Calculated properties

## rhombohedral Cu$_{2}$Sn$_{3}$ (R$\bar{3}$c, #167), (0001) surface, slab thickness = 10.5 Å
HISS results
work function φ: 4.31 eV

## tetragonal Ta$_{4}$PdIr$_{11}$ (P4/mmm, #123), intermediate pair configuration
r2SCAN+SOC results
remark: doubtful: it includes the strain energy of another functional's geometry
pair association energy (negative favors association): 0.076 eV

## cubic MgZrPtAg (F$\bar{4}$3m, #216), hafnium incorporated on the zirconium sublattice (Hf$_{Zr}$), on 1 of 8 sublattice sites
DFT-HSE06 results
remark: doubtful: it includes the strain energy of another functional's geometry
substitutional energy: 0.07 eV

## TaNb5 (F-43m)
OFR2 results
atomic volume: 18.3 A^3/atom

## triclinic Au$_{3}$GeSb (P$\bar{1}$, #2)
DFT-HSE06 results
D(E) averaged from about 0.2 eV below to about 0.2 eV above E$_{F}$: 0.275 states/eV per atom

## monoclinic Cu$_{2}$CdSiS$_{2}$Te$_{2}$ (C2, #5), antimony incorporated on the tellurium sublattice (Sb$_{Te}$), on 1 of 8 sublattice sites
DFT-r2SCAN results
calculated largest gap near E$_{F}$: 0.891 eV
calculated ε(lowest unoccupied) − ε(highest occupied): 0.000 eV

## hexagonal Ca$_{3}$PdGa$_{3}$Ge$_{2}$ (P$\bar{6}$2m, #189), (10$\bar{1}$0) surface, slab thickness = 6.0 Å
MS-PBEl results
D(E) averaged from about 0.2 eV below to about 0.2 eV above E$_{F}$: 0.828 states/eV per atom

## monoclinic Cd$_{4}$Hg$_{2}$Se$_{5}$Te (Cm, #8), neutral tellurium-on-selenium antisite defect (Te$_{Se}$) (site 5 of 5), 36 atoms per supercell, pure elements as reference
PET-OMAD-S (machine-learned potential) results
defect formation enthalpy ΔH$_{f}$: 0.37 eV

## Sn4Ge3Si3 (Imm2), As substituting for Sn (site 2 of 4), 25% As
r2SCAN+D3(BJ) results
D(E) averaged from about 0.4 eV below to about 0.4 eV above E$_{F}$: 0.203 states/eV per atom

## monoclinic Mn$_{4}$FeNi$_{5}$ (C2/m, #12), neutral nickel vacancy defect (Vac$_{Ni}$) (site 3 of 3), periodic cell with 30 atoms
HISS results
D(E) averaged from about 0.4 eV below to about 0.4 eV above E$_{F}$: 0.108 states/eV per atom
spin polarization P close to the Fermi level: 98.28 %
net μ$_{spin}$ per cell: 72 μ_B
highest spin moment of any atom: 4.141 μ_B

## rhombohedral AgCuF$_{6}$ (R$\bar{3}$, #148)
mTASK results
highest spin moment of any atom: 1.015 μ_B

## rhombohedral CsYIn$_{2}$Br$_{6}$ (R3, #146), neutral native indium interstitial (In$_{i}$), periodic cell with 30 atoms
DFT-PBEsol results
net μ$_{spin}$ per cell: 1 μ_B
highest spin moment of any atom: 0.175 μ_B

## monoclinic Hf$_{3}$Zr$_{2}$C$_{3}$N$_{2}$ (Cm, #8), sulfur incorporated on the carbon sublattice (S$_{C}$) (site 1 of 3), on 1 of 9 sublattice sites
DFT-PBEsol results
D(E) averaged from about 0.4 eV below to about 0.4 eV above E$_{F}$: 0.214 states/eV per atom

## NaO (Cmce)
r2SCAN+D3(BJ)-ATM results
calculated direct gap E$_{g}$,dir: 3.408 eV

## Y6GaSn2 (P-62m), (10-10) surface, 7.1 Å film
BEEF-vdW results
remark: doubtful: it includes the strain energy of another functional's geometry
specific surface energy: 1.09 J m-2

## γ-TaNO, (0 0 1) surface, slab thickness = 12.8 Å
optB88-vdW results
VBM depth below vacuum: 6.16 eV